Simulation summary

1. ordered Ga$_{0.5}$Al$_{0.5}$Sb (P$\bar{4}$m2), Cu$_\text{i}$ center, an ordered alloy, with the pure elements as reservoirs: rev-vdW-DF2 with HSE06 band edges (remark: a lower state may be missing; not checked against measurements) formation energy (E$_F$ = E$_g$/2) 1.29 eV, most stable charge state with the Fermi level at midgap 1 e
2. cristobalite-like GeSe2 (I-42d), Mn on Ge's site, with the pure elements as reservoirs: rev-vdW-DF2 with HSE06 band edges (remark: not checked against measurements) formation energy (E$_F$ = E$_g$/2) 0.24 eV, most stable charge state with the Fermi level at midgap -1 e
3. Zn4SeS3 (P-43m), Zr on Zn's site, an ordered alloy, with the pure elements as reservoirs: HSE06 (remark: a hybrid suits this metal reservoir poorly; not checked against measurements) formation energy (E$_F$ = E$_g$/2) 0.08 eV, most stable charge state with the Fermi level at midgap 2 e, defect formation energy of the +2 charge state for E$_F$ at the valence band edge -2.95 eV, defect formation energy of the +1 charge state for E$_F$ at the valence band edge -1.38 eV, defect formation energy of the 0 charge state for E$_F$ at the valence band edge 1.20 eV
4. paratellurite (tellurium dioxide), Ir$_\text{Te}$ center, with the pure elements as reservoirs: r2SCAN with HSE06 band edges (remark: not checked against measurements) formation energy (E$_F$ = E$_g$/2) 3.06 eV, most stable charge state with the Fermi level at midgap -1 e
5. hexagonal lanthanum oxide, Si$_\text{i}$ center, with the pure elements as reservoirs: r2SCAN with HSE06 band edges (remark: a lower state may be missing; an unsure finite-size correction; not checked against measurements) formation energy (E$_F$ = E$_g$/2) -0.18 eV
6. ZnTe (F-43m), Ir on Zn's site, with the pure elements as reservoirs: HSE06 (remark: a hybrid suits this metal reservoir poorly; not checked against measurements) formation energy (E$_F$ = E$_g$/2) 2.72 eV, most stable charge state with the Fermi level at midgap 0.00 e, defect formation energy of the +1 charge state for E$_F$ at the valence band edge 2.41 eV, defect formation energy of the 0 charge state for E$_F$ at the valence band edge 2.72 eV, defect formation energy of the -1 charge state for E$_F$ at the valence band edge 4.05 eV
7. α-quartz germanium dioxide (P3$_1$21), Bi$_\text{Ge}$ center, with the pure elements as reservoirs: rev-vdW-DF2 with HSE06 band edges (remark: not converged with the cell's size; not checked against measurements) formation energy (E$_F$ = E$_g$/2) 3.20 eV, most stable charge state with the Fermi level at midgap 0.00 e
8. sphalerite-type cadmium telluride, Ge$_\text{Te}$ center, with the pure elements as reservoirs: HSE06 (remark: not checked against measurements) formation energy (E$_F$ = E$_g$/2) 3.35 eV, most stable charge state with the Fermi level at midgap -1 e, defect formation energy of the +4 charge state for E$_F$ at the valence band edge 2.37 eV, defect formation energy of the +2 charge state for E$_F$ at the valence band edge 2.51 eV, defect formation energy of the 0 charge state for E$_F$ at the valence band edge 3.40 eV, defect formation energy of the -1 charge state for E$_F$ at the valence band edge 4.14 eV
9. α-germanium selenide (Pnma, #62), Ce replacing Ge, using elemental reference phases for the atomic chemical potentials: r2SCAN+rVV10 with HSE06 band edges (remark: not converged with the cell's size; not checked against measurements) formation energy (E$_F$ = E$_g$/2) -4.02 eV, most stable charge state with the Fermi level at midgap 1 e
10. CdI2-type hafnium disulfide, Co$_\text{Hf}$ center, with the pure elements as reservoirs: HSE06 (remark: a hybrid suits this metal reservoir poorly; not checked against measurements) formation energy (E$_F$ = E$_g$/2) 4.71 eV, most stable charge state with the Fermi level at midgap -2 e, defect formation energy of the 0 charge state for E$_F$ at the valence band edge 5.47 eV, defect formation energy of the -1 charge state for E$_F$ at the valence band edge 5.86 eV, defect formation energy of the -2 charge state for E$_F$ at the valence band edge 6.57 eV
11. BN (boron nitride) (F$\bar{4}$3m), Gd$_\text{B}$ center, with the pure elements as reservoirs: HSE06 (remark: not converged with the cell's size; the guest's 4f shell is frozen; not checked against measurements) formation energy (E$_F$ = E$_g$/2) 10.88 eV, most stable charge state with the Fermi level at midgap 0.00 e, defect formation energy of the 0 charge state for E$_F$ at the valence band edge 10.88 eV
12. zircon (ZrSiO$_4$), C$_\text{Si}$ center, with the pure elements as reservoirs: HSE06 (remark: not checked against measurements) formation energy (E$_F$ = E$_g$/2) 6.16 eV, most stable charge state with the Fermi level at midgap 0.00 e, defect formation energy of the +2 charge state for E$_F$ at the valence band edge 4.09 eV, defect formation energy of the +1 charge state for E$_F$ at the valence band edge 4.84 eV, defect formation energy of the 0 charge state for E$_F$ at the valence band edge 6.16 eV
13. ordered Mg$_{0.5}$Zn$_{0.5}$O (Pmc2$_1$), H$_\text{i}$ center, an ordered alloy, with the pure elements as reservoirs: r2SCAN with HSE06 band edges (remark: a lower state may be missing; not checked against measurements) formation energy (E$_F$ = E$_g$/2) -0.15 eV, most stable charge state with the Fermi level at midgap 1 e
14. ordered Mg$_{0.75}$Cd$_{0.25}$Te (P$\bar{4}$3m), Be$_\text{Mg}$ center, an ordered alloy, with the pure elements as reservoirs: r2SCAN+rVV10 with HSE06 band edges (remark: not checked against measurements) formation energy (E$_F$ = E$_g$/2) 1.47 eV, most stable charge state with the Fermi level at midgap 0.00 e
15. ordered Ga$_{0.75}$Al$_{0.25}$P (P$\bar{4}$3m), Ag$_\text{Al}$ center, an ordered alloy, with the pure elements as reservoirs: r2SCAN with HSE06 band edges (remark: not checked against measurements) formation energy (E$_F$ = E$_g$/2) 3.03 eV, most stable charge state with the Fermi level at midgap -2 e
16. ordered Mg$_{0.125}$Zn$_{0.875}$Se (F$\bar{4}$3m), B$_\text{Mg}$ center, an ordered alloy, with the pure elements as reservoirs: r2SCAN with HSE06 band edges (remark: not checked against measurements) formation energy (E$_F$ = E$_g$/2) 3.52 eV, most stable charge state with the Fermi level at midgap 1 e